| Formula | Space group | Theory | Effective mass of electrons [m0] |
|---|---|---|---|
| tetragonal Ga2InAsP2 | I-4m2 | WC | 0.06 |
| triclinic Ga2HgSeTe3 | P1 | optPBE-vdW | 0.08 |
| MgSiO3 | C2/m | DFT (r2SCAN) | 0.44 |
| tetragonal Be2BaPAs | I4mm | hybrid DFT (HSE06) | 0.50 |
| rhombohedral potassium thallium lead bromide KTlPb2Br6 | R3 | DFT (r2SCAN) | 0.83 |
| orthorhombic Al4CSO3 | Cmc2_1 | DFT (r2SCAN) | 0.35 |
| tetragonal CuK4TlO2S | P4/mmm | DFT (r2SCAN) | 0.50 |
| orthorhombic strontium cadmium selenide Sr2CdSe3 | Immm | r2SCAN+D3(BJ) | 0.21 |
| rhombohedral Al4PAs2Sb | R3m | DFT (r2SCAN) | 0.33 |
| MgCd2F6 | P-31m | r2SCAN+rVV10 | 0.49 |
| trigonal beryllium mercury zinc telluride Be2HgZnTe4 | P3m1 | DFT-PBEsol | 0.11 |
| monoclinic HgAu2SiS2Se2 | C2 | DFT (r2SCAN) | 0.55 |